{"compound": "F on O's site in amorphous InGaZnO4", "system": "mean over 6 sites with 1 In + 1 Ga + 1 Zn around the replaced O", "method": "HSE06 hybrid DFT", "remark": "a learned potential made the glass; not checked against measurements", "incorporation energy of ½F2 into the O vacancy (initial charge 0, final charge +1, Fermi energy at the CBM, negative if exothermic) [eV]": -4.60, "incorporation energy of ½F2 into the O vacancy (initial charge +2, final charge +1, Fermi energy at the CBM, negative if exothermic) [eV]": -4.58}
{"compound": "silanol-terminated SiO2(101) in the α-cristobalite structure, αOH = 4.9 OH/nm² (single silanols only)", "system": "reaction O-SiCl3* + NH3 → O-SiCl2(NH2)* + HCl (co-reactant's ligand exchange; following O-H* + SiCl4 → O-SiCl3* + HCl; the grafted Si is bonded to one O of the surface), surface supercell of 1.63 nm²", "method": "transition-state theory on RPBE//r2SCAN+rVV10", "remark": "r2SCAN+rVV10 missed its lab check on barriers; the products lie above the transition state", "log₁₀ of the first-order rate constant for reaction from the adsorbed state, in s⁻¹, at 300 °C": 7.2, "log₁₀ of the first-order rate constant for reaction from the adsorbed state, in s⁻¹, at 400 °C": 8.1}